We ran GGA-PBEsol on the (11-20) surface of Sc4InSnC2 [P-6m2] (6.6 Å film) and found that its surface energy is 1.51 J/m². When AlCo3Mn2(010) surface [Cmmm] (5.9 Å slab) is calculated with GGA-PBEsol, the surface energy is 3.05 J/m². We ran PET-OMat-S (machine-learned potential) on CuCo3Ru(11-20) surface [R3m] (3.8 Å slab) and found that its surface energy is 2.34 J/m². We ran r²SCAN on PbTlBr3(100) surface [Cmcm] (8.7 Å slab) and found that its surface energy is 0.20 J/m². We ran GGA-PBEsol on FeCN2(11-20) surface [P63/mmc] (6.1 Å slab) (remark: not the ground state) and found that its surface energy is 0.49 J/m². We ran PET-OMAD-S (machine-learned potential) on the (11-20) surface of Y5N [R-3m] (6.9 Å film) and found that its surface energy is 1.02 J/m². We ran r²SCAN on GaZn2AgO4(100) surface [I-42m] (12.0 Å slab) and found that its surface energy is 1.31 J/m². When Au3Nb2(110) surface [I4/mmm] (8.1 Å slab) is calculated with HSEsol (remark: doubtful: it includes the strain energy of another functional's geometry), the surface energy is 1.93 J/m². We ran r2SCAN+SOC on Zn2Pt2Ba(100) surface [I4/mmm] (6.5 Å slab) and found that its surface energy is 0.97 J/m². We ran GGA-PBEsol on PtK2As2(100) surface [Cmcm] (9.5 Å slab) and found that its surface energy is 0.34 J/m². We ran PET-OMAD-S (machine-learned potential) on the (11-20) surface of Sc2GeTe [R3m] (5.9 Å film) and found that its surface energy is 1.21 J/m². We ran vdW-DF-C09 on Rh4TiMg3(11-20) surface [R-3m] (10.9 Å slab) (remark: doubtful: it includes the strain energy of another functional's geometry) and found that its surface energy is 2.13 J/m². When BiSrBaAt(11-20) surface [R3m] (7.5 Å slab) is calculated with r2SCAN+D4+SOC (remark: doubtful: it includes the strain energy of another functional's geometry), the surface energy is 0.57 J/m². We ran GAM on α-PbO2(010) surface (5.9 Å slab) (remark: doubtful: it includes the strain energy of another functional's geometry) and found that its surface energy is 0.76 J/m². We ran r²SCAN on the (10-11) surface of VW8Mo4 [R-3m] (7.6 Å film) and found that its surface energy is 3.79 J/m². When the (100) surface of ScNi2Al2 [P4/nmm] (3.8 Å film) is calculated with vdW-DF-cx (remark: doubtful: it includes the strain energy of another functional's geometry), the surface energy is 1.68 J/m².